First-principles data

According to r2SCAN, Be substituting for Si at the 90° Shockley partial in silicon (space group Fd-3m) (Burgers vector 1/6⟨112⟩, line along ⟨110⟩, glide plane (111), core structure: glide set, with the double-period reconstruction, one defect per 15.4 Å of line) has a nearest-neighbor distance of Be in bulk, q = -2 of 2.21 angstrom and a Löwdin atomic charge on Be in the bulk (q = -2) of 1.36 e.